DFT results

Task: estimate the harmonic transition-state theory on RPBE//rev-vdW-DF2 result for the bond-scission step acac(ad) → CH₃C(O)CHC(CH₂)O(ad) + H(ad) on the Ru(101̄5) facet (acac: acetylacetonate).
Answer: log10 of the forward rate constant in s⁻¹ at 200 °C 5.2, log10 of the forward rate constant in s⁻¹ at 300 °C 6.5, log10 of the forward rate constant in s⁻¹ at 400 °C 7.5 and 300 °C reverse rate constant per site at unit coverages, log10(k/s⁻¹) 7.0

Task: estimate the harmonic transition-state theory on optB88-vdW//rev-vdW-DF2 result for adsorbed BF + adsorbed H → adsorbed HF + adsorbed B over Mo(321) (remark: the same calculation in rev-vdW-DF2 missed its lab check on barriers; only an estimate, as no saddle converged).
Answer: log10 of the forward rate coefficient in s⁻¹ per surface site at 200 °C, for unit coverages of the reactants -5.4, log10 of the forward rate coefficient in s⁻¹ per surface site at 300 °C, for unit coverages of the reactants -2.0, log10 of the forward rate coefficient in s⁻¹ per surface site at 400 °C, for unit coverages of the reactants 0.3 and 300 °C reverse rate constant per site at unit coverages, log10(k/s⁻¹) 13.1